normal Si–O bond near the interface of SiO2 on Si0.5Ge0.5(001) with its lattice strained to that of Si, 0.6 Å into the Si0.5Ge0.5 from interface 1, total charge 0, reaction: Si-O + NH3 → Si-NH2 + H-O
functional: r²SCAN + harmonic transition-state theory
remark: one path at one site in one model; the bonds that change differ from those named; more than one step, with one saddle converged; only H's modes are counted; no tunnelling; not checked against measurements
deuterium kinetic isotope effect (kH/kD) on the forward rate constant at 125 °C: 4.1
deuterium kinetic isotope effect (kH/kD) on the forward rate constant at 400 °C: 2.4
reverse H/D kinetic isotope effect at 125 °C: 3.4
reverse H/D kinetic isotope effect at 400 °C: 2.3